When the (102) face of KPPdS4 (space group #136) (half a plane of P termination above S) is calculated with r2SCAN+rVV10, the filled surface states above valence top is 0.80 eV, the empty surface states below conduction bottom is 0.67 eV and the tensile surface stress averaged over directions is 0.3 N/m. We ran HSE06 on the (112) face of CdHgTe2 (space group #115) (CdHgTe2 termination above CdHgTe2, from the bulk band edges) and found that its electron affinity is 4.73 eV.